Simulation summary

| crystal | symmetry | theory | remark | K_0 [GPa] |
|---|---|---|---|---|
| Ti6RuTe2 | P-62m | PET-OMat-S (machine-learned potential) | - | 113 |
| rhombohedral Al7P2As2Sb3 | R3m, No. 160 | GGA-PBEsol | - | 65 |
| monoclinic ordered Cs0.25Rb0.75I2 | Cm, No. 8 | GGA-PBEsol | - | 9 |
| tetragonal NiRh2YB | P4/mmm, No. 123 | HISS | - | 196 |
| cubic WCaRaBaO6 | F-43m, No. 216 | PET-MAD-S 1.6 (machine-learned potential) | - | 106 |
| AlB2AsPSb | Cm | PET-OMat-S (machine-learned potential) | - | 93 |
| hexagonal AlInO3 | P6_3/mmc, No. 194 | LDA | - | 213 |
| trigonal Ge2PtS2Te | P3m1, No. 156 | GGA-PBEsol | - | 77 |
| monoclinic Sn3CoFeSi | C2, No. 5 | PET-OMat-S (machine-learned potential) | - | 104 |
| tetragonal Sn2WNb5 | P-4m2, No. 115 | GGA-PBEsol | - | 190 |
| Ba2PI | R-3m | PET-OMat-S (machine-learned potential) | - | 24 |
| Nb2ReZn | P4/mmm | GGA-PBEsol | - | 206 |
| rhombohedral ordered Cd0.8Zn0.2S0.2Te0.8 | R3m, No. 160 | PET-OMAD-S (machine-learned potential) | - | 44 |
| tetragonal Ga2CS | I-42d, No. 122 | PET-OMat-S+D3(BJ) (machine-learned potential) | - | 106 |
| CsGeSbI6 | P312 | LDA | doubtful: it relaxed to a cell whose proportions differ from the given one's by over 8% | 13 |
| Zr3TiAg2Cu2 | I4mm | EAM (force field) | - | 107 |
| tetragonal ordered HgS0.5Se0.25Te0.25 | I-4, No. 82 | GGA-PBEsol | - | 53 |
| tetragonal ReCs3O4 | I-42m, No. 121 | LDA | - | 36 |
| tetragonal InCsTe2 | I-4m2, No. 119 | SG4 | - | 22 |
| rhombohedral BiLaSrS | R3m, No. 160 | SevenNet-0 (machine-learned potential) | - | 46 |
| tetragonal ordered Mg0.8Zn0.2S | I-4m2, No. 119 | SevenNet-0 (machine-learned potential) | - | 56 |
| orthorhombic Pd5Co | Cmmm, No. 65 | GGA-PBEsol | - | 205 |
| hexagonal Al6Zn2Rh | P-62m, No. 189 | GGA-PBEsol | - | 95 |
| orthorhombic Bi3Cd2Mg2Li4Sb | Fmm2, No. 42 | GGA-PBEsol | - | 36 |
| SrLaCu2Sb2 | P-3m1 | PET-MAD-S 1.6 (machine-learned potential) | - | 58 |
| tetragonal ZnNi2Ge | P4/mmm, No. 123 | GGA-PBEsol | - | 176 |
| TiZrSn2As2 | P4mm | GGA-PBEsol | - | 103 |
| monoclinic YSc2N3 | P2_1/m, No. 11 | GGA-PBEsol | - | 193 |
| CrAs2 | P-6m2 | WC | - | 110 |
| orthorhombic Al2Ir | Immm, No. 71 | HSE | - | 200 |
| cubic ZnMoTi2 | Fm-3m, No. 225 | GGA-PBEsol | - | 159 |
| Ta2Mo4C3N3 | P3m1 | GGA-PBEsol | - | 360 |